GeS2 in non-crystalline form, reaction S-S + CH3OH → S-OCH3 + H-S of one molecule with one S-S bond, at one 2.06 Å bond picked as typical, with the attacked S bonded to 1 S and 1 Ge, and the leaving S to 2 S at an angle of 107° to the bond, with the molecule beside it, before it reacts / r2SCAN+rVV10 (remark: a learned potential made the glass) / Bader effective charge of the S being attacked: -0.31 e / Bader charge of the leaving sulfur: 0.03 e / Bader charge of the oxygen from the molecule: -1.18 e / transferred-H Bader charge: 0.60 e